orthorhombic Nb2MoO8 (Cmm2, #35) / GGA-PBEsol / hole conductivity effective mass (directional harmonic mean): 2.283 mₑ
orthorhombic chromium sulfide chloride (CrSCl) (Pmmn, #59) / HSE (remark: doubtful) / calculated E_g: 1.7 eV